amorphous SiO2 dried to 1.4 free OH per nm², with strained Si atoms exposed, reaction MoCl5 → MoCl4* + Cl* (opening one of the surface's Si-O bonds), surface cell area 1.45 nm², p = 10 Pa / transition-state theory on r²SCAN+rVV10 (remark: this method missed its lab check on sticking probabilities; an upper limit; no saddle was found; one patch of a glass that a learned potential made; the slab has a lower form) / log10 of the net rate per site in s⁻¹, ignoring competing reactions (150 °C) 4.2 / log10 of the net rate per site in s⁻¹, ignoring competing reactions (250 °C) 4.1 / log10 of the net rate per site in s⁻¹, ignoring competing reactions (350 °C) 4.1 / log10 of the net rate per site in s⁻¹, ignoring competing reactions (450 °C) 4.1
TS2 structure for aqueous-phase Ge–Sn scission of GeH2(OH)-SnH3 (a molecular model of GeSn) by the OH⁻ anion, 3 further explicit waters, etchant at 1 mol/L, direct path with no adduct; at this point: H transfer / B3LYP-D4/C-PCM / Ge-Sn distance (bond to the leaving group) 4.181 Å / magnitude of the imaginary frequency 1004 cm-1
non-crystalline InGaZnO4, Ga atom (bonded to 6 O; 3.73 Å from the defect) at an O vacancy holding one H (charge +1; as H on metal; the missing O was bonded to 1 In, 1 Ga and 1 Zn; nearest metals Ga at 1.7 Å, Zn at 2.1 Å, In at 2.3 Å, Zn at 2.8 Å and Zn at 3.0 Å) / HSE06 on r²SCAN geometries (remark: such values missed their lab check; a learned potential made the glass) / quadrupole coupling C_Q of ⁷¹Ga 9.6 MHz
Ni on the Al site at the (101)[010] symmetric tilt grain boundary in θ-CuAl2, 1 solute atom per 0.92 nm² / RPBE (remark: not checked against measurements; a lower structure of the clean boundary exists) / segregation energy from a substitutional site in bulk CuAl2 (negative if bound) (most stable site) -0.83 eV
thermal ALD of PtSi on Si-terminated PtSi(011) (axes b < a < c) from PtF6, then Si2H6, doses: 10 Pa for 2 s then 100 Pa for 10 s, with 5 s purges / a mean-field microkinetic model on RPBE//rev-vdW-DF2 (worse than guessing on published processes) (remark: this model missed its lab check; some by-products' volatility is assumed; saturation is unsure, as dense layers rebuild the surface; self-limited growth; the amount may depend on the film's assumed reach) / net Pt growth per cycle (400 °C) 2.7 atoms/nm² / net Si growth per cycle (400 °C) 2.6 atoms/nm²
bare α-Al2O3 (0001) substrate, C atom (in C9H24HfN3; bonded to 2 H, N and C; C-N 1.49 Å, C-C 1.52 Å; one of 2 alike) of the adsorbed product of the step Hf(NEtMe)4 → Hf(NEtMe)3* + NEtMe*, surface coverage 0.73 nm⁻² / PBEsol ΔSCF on r²SCAN+rVV10 geometries (remark: its lab check passed, but had no case like this; the product may have lower forms) / core-level C 1s binding energy (from the vacuum level of the adsorbate-free surface, calibrated to one measured line) 290.77 eV
the gas-phase dissociation Hf(NMe2)3(NEtMe) → Hf(NMe2)2(NEtMe) + NMe2 / PBE0-D3(BJ)//ωB97X-D3(BJ) (remark: not checked against measurements) / bond dissociation energy at 0 K 3.97 eV
H-covered Si(111), reaction BH3(g) + H* → BH2* + H2(g) (exchange with a surface group; the two bonds swap partners) at a surface Si atom, lateral cell area of 1.15 nm² / rev-vdW-DF2//r²SCAN+rVV10 (remark: not checked against measurements; a higher saddle may lie on the way; no saddle was found) / activation barrier (from the adsorbed state) 0.74 eV
the gas-phase reaction SeMe(tBu) → SeMe + tBu / ωB97M(2)//PBE0-D3(BJ) / bond dissociation enthalpy at 298 K 254.9 kJ/mol
gaseous Sn(NH2)3, name: triamidotin / binary-encounter-Bethe (BEB) theory on Hartree-Fock orbitals with an ωB97M-V threshold (remark: not checked against measurements) / peak total electron-impact ionization cross section 11.6 Å² / electron energy at the peak of the ionization cross section 72 eV
the gas-phase dissociative electron attachment e⁻ + AlMe2(SMe) → AlMe(SMe)⁻ + CH3 / ωB97M-V//ωB97X-D3(BJ) (remark: not checked against measurements) / thermochemical threshold energy at 0 K 2.13 eV
conversion of adsorbed MoCl4 and adsorbed silicon into adsorbed MoCl3 and adsorbed SiCl on Mo(111) / rev-vdW-DF2 (remark: this method puts whole depositions too far uphill) / reaction energy (each species adsorbed separately) -0.81 eV
CH3CH2CH2CH3/Rh(111) / rev-vdW-DF2 / zero-point energy change on adsorption -0.05 eV / net Bader charge on the adsorbate 0.01 e / work function change on adsorption (one adsorbate per 1.01 nm²) -0.60 eV / highest harmonic wavenumber of the adsorbate 3007 cm-1
orthorhombic (Pca2_1) Hf0.5Zr0.5O2(001) ferroelectric capacitor with Mo(110) electrodes at zero bias, 8 cation planes thick, ordered alloy, bcc Mo strained to fit the film, abrupt single-domain model, polarization counted from cubic fluorite, with 1/2 O removed and 1/2 F added for each outermost cation at its top interface / RPBE on r²SCAN+rVV10 geometries (remark: not checked against measurements) / difference between the polarities in the two interfaces' mean electron barrier (polarized up minus down) 0.09 eV / energy difference between the polarities (polarized up minus down) -0.11 J/m²
wurtzite CoO(0001) with 5.7 bridging OH per nm² (a model of cobalt's native oxide), reaction Ru(tmm)(CO)3 → C7H5O3Ru* + H* (by C-H scission, and then H2O leaves to the gas; Ru(tmm)(CO)3 = tricarbonyl(trimethylenemethane)ruthenium) at a full inhibitor layer of acetylacetone (enol) (bound by Hacac + OH* → C5H7O2* + H2O; 2.8 per nm²), 1.40 nm² cell / r²SCAN+rVV10 / Bader charge of the reacting Co atom at the transition state 1.23 e / Bader charge of the reacting O atom at the transition state -1.27 e / Bader charge of the reacting C atom at the transition state -0.47 e / Bader charge of the reacting H atom at the transition state 0.56 e
amorphous In-Ga-Zn-O (In:Ga:Zn = 5:1:3), In atom (with a share of the trapped electrons; neighbours O at 2.09, 2.12 and 2.24 Å; nearest metal In at 2.98 Å; 1.62 Å from the defect) at an O vacancy (charge 0; the missing O was bonded to 2 In, 1 Ga and 1 Zn; nearest metals In at 1.6 Å, In at 2.0 Å, Zn at 2.5 Å, Ga at 2.8 Å and Zn at 3.6 Å) / HSE06 on r²SCAN geometries (remark: such values missed their lab check, which had only other elements; a learned potential made the glass) / quadrupole coupling C_Q of ¹¹⁵In 248 MHz / field-gradient asymmetry η 0.79
reactant complex (RC) for gas-phase formation of RuH(NHSi(NH2)3)(C6H6) from Ru(C6H6) and Si(NH2)4, triplet; second reactant: a molecular model of an amino group; surface modeled: silicon nitride / PW6B95-D3(BJ)//ωB97X-D3(BJ) (ωB97X-V for some structures) (remark: not checked against measurements) / enthalpy at 298 K relative to the separated reactants -105.6 kJ/mol
ZrAl in Cmcm, zirconium self-interstitial / r²SCAN (remark: not checked against measurements; its lowest form is Zr on Al's site plus Al interstitial) / migration volume (along c) -2.2 Å³ / Vineyard attempt frequency (along c) 6.2 THz / magnitude of the saddle's imaginary frequency (along c) 0.6 THz
a-Al2O3/a-In3GaZn2O8 stack, O atom (bonded to 1 Zn at 1.95 Å and 2 In at 2.02 to 2.08 Å; 1.0 Å into the amorphous In3GaZn2O8 from the interface) in a stack / HSE06 ΔSCF (remark: atoms' shifts narrowly missed their lab check; one small model of the interface) / core-level O 1s binding-energy shift (relative to the mean line inside the amorphous In3GaZn2O8) -0.39 eV
BN in F-43m, [100] tensile deformation with full transverse and shear relaxation / r²SCAN (remark: past the first instability in r2SCAN) / volume change (at 42.5% tensile strain) 46.1 % / volume change (at 45% tensile strain) 49.9 % / volume change (at 47.5% tensile strain) 53.9 % / volume change (at 50% tensile strain) 57.9 % / volume change (at 52.5% tensile strain) 62.0 %
gaseous GaMe2(NHMe), name: dimethyl(methylamido)gallium / binary-encounter-Bethe (BEB) theory on Hartree-Fock orbitals with an ωB97M-V threshold (remark: not checked against measurements) / electron-impact ionization rate coefficient (Maxwellian electrons, kT = 2 eV) 4.4e-16 m³/s / electron-impact ionization rate coefficient (Maxwellian electrons, kT = 3 eV) 3.1e-15 m³/s / electron-impact ionization rate coefficient (Maxwellian electrons, kT = 5 eV) 1.9e-14 m³/s / electron-impact ionization rate coefficient (Maxwellian electrons, kT = 10 eV) 9.8e-14 m³/s
an O vacancy near the interface of amorphous Al2O3 on SnO(001), 2.7 Å into the SnO from interface 1, total charge +1, reaction: H in the O vacancy → the vacancy + H on a nearby anion / HSE06+D3(BJ) + transition-state theory with a kT/h prefactor (remark: one path at one site in one model; not checked against measurements) / log10 of the zero-point-corrected forward rate per second (at 125 °C) -6.9 / log10 of the zero-point-corrected forward rate per second (at 400 °C) 1.4 / log10 of the zero-point-corrected reverse rate per second (at 125 °C) 7.8 / log10 of the zero-point-corrected reverse rate per second (at 400 °C) 10.1
clean (100)-oriented TiN surface, reaction [C2H5O]* + HfCl4 → Cl* + [C2H5O]HfCl3 at a full inhibitor layer of ethanol (bound by EtOH → C2H5O* + ½ H2; 6.7 per nm²), surface cell area 1.78 nm², p = 10 Pa / transition-state theory on rev-vdW-DF2//r²SCAN+rVV10 (remark: not checked against measurements; from a constrained structure, not a true saddle; the constraint may raise the top; with estimated vibrations) / log10 of the rate constant of the reaction from the adsorbed state in s⁻¹ (250 °C) -5.7
glassy TiO2, reaction Ti-O + NH3 → Ti-NH2 + H-O of one molecule with one Ti-O bond, for cleavage of one 1.92 Å bond selected for a low transition-state energy, where the attacked Ti has 5 O neighbors and the departing O has 3 Ti neighbors, with angles of 105° and 114° to the bond at that O / r²SCAN on r²SCAN+rVV10 geometries (remark: the same calculation in r2SCAN+rVV10 missed its lab check on reaction energies; a learned potential made the glass; other bonds change too; the search is unsure in glasses with a metal; the attacked bond doesn't fully break) / reaction energy (from the free gas and the empty glass, negative if favourable) 0.40 eV
proton dissociation step [Ga(C5H7O2)(H2O)4]^2+ <=> [Ga(C5H7O2)(OH)(H2O)3]^+ + H^+ in water, ligand, in any protonation state: acetylacetonate / ωB97M-V/SMD//B3LYP-D4 with 12 explicit outer waters plus a DLPNO-CCSD(T) correction found without them (remark: the same calculation in ωB97M-V/SMD missed its lab check; the method's mean absolute error on like measurements is 1.9 log units) / pKa at 25 °C 4.6
gas-phase reaction MoOF4 + Si(OH)2(OSiH3)2 → MoO(OSi(OH)(OSiH3)2)F3 + HF, second reactant: a molecular model of a geminal silanol; surface modeled: silica / transition-state theory with Eckart tunneling on ωB97M-V//ωB97X-D3(BJ) (ωB97X-V for some structures) (remark: not checked against measurements) / log10 of the reaction probability per collision (100 °C, high-pressure limit) -7.3 / log10 of the reaction probability per collision (200 °C, high-pressure limit) -7.2 / log10 of the reaction probability per collision (300 °C, high-pressure limit) -7.1 / log10 of the reaction probability per collision (400 °C, high-pressure limit) -7.0
C absorbed interstitially just under the Si-terminated Mo3Si(110) surface, C in its lowest-energy position at 2.15–4.3 Å depth, 1.5 atoms nm⁻² / r²SCAN+rVV10 on rescaled rev-vdW-DF2 geometries (remark: the same calculation in rev-vdW-DF2 missed its lab check on pure metals) / absorption energy (C taken from gaseous CH4 minus 2 H2, negative if exothermic) 4.20 eV / energy relative to C on the surface 1.56 eV
Li-Ti co-doped wurtzite AlN with 4.17% Li and 8.33% Ti on the cation sites, unstressed, disorder represented by a single Al42Ti4Li2N48 quasirandom cell / r²SCAN+rVV10 / volume per cation site 21.08 Å³ / c/a ratio 1.590 / mean internal parameter u 0.3832
S diffusion along the Σ9 (221)[1-10] symmetric tilt grain boundary in fcc Cu / RPBE (remark: the same calculation in r2SCAN missed its lab check) / migration barrier of the pair of substitutional S and a vacancy on Cu sites (along [1-10]) 0.26 eV / migration barrier of the pair of substitutional S and a vacancy on Cu sites (along [11-4]) 0.56 eV / migration barrier of the S interstitial or interstitialcy (along [1-10]) 0.41 eV / migration barrier of the S interstitial or interstitialcy (along [11-4]) 0.90 eV
alpha-GaN, fluorine substituting for nitrogen, neutral, off-site F, vacancy–interstitial-like, defect concentration 1×10²⁰ cm⁻³, directionally averaged / HSE06 (partly with r²SCAN force constants) + T-matrix and Boltzmann transport (remark: the same calculation in r2SCAN missed its lab check; rough, as an atom is too loosely held to be harmonic) / lattice thermal conductivity at 300 K (with only the defect's mass change) 238 W/(m K) / lattice thermal conductivity at 300 K (with only the defect's force-constant change) 78.1 W/(m K)
shorted metal/AlN/metal structure ((0001)-oriented wurtzite film, Ru(0001) electrodes), 12 cation planes thick, hcp Ru strained to fit the film, abrupt single-domain model / RPBE on r²SCAN+rVV10 geometries (remark: not checked against measurements; sensitive to the k-mesh) / out-of-plane electric field in the film (negative if it opposes the polarization) 0.7 MV/cm
amorphous Ga-Zn oxide (Ga:Zn = 1:2), Zn atom (neighbours O at 2.05, 2.06, 2.09 and 2.12 Å; H at 1.64 Å; nearest metal Ga at 2.81 Å; 1.64 Å from the defect) at interstitial H (charge -1; as H on metal; nearest metals Zn at 1.6 Å, Zn at 1.8 Å, Ga at 2.8 Å, Ga at 2.9 Å and Ga at 3.1 Å) / r²SCAN (remark: such values missed their lab check; a learned potential made the glass; usually not the lowest form at this charge; the sign means little, as η is near 1) / quadrupole coupling C_Q of ⁶⁷Zn -22.0 MHz / field-gradient asymmetry η 0.91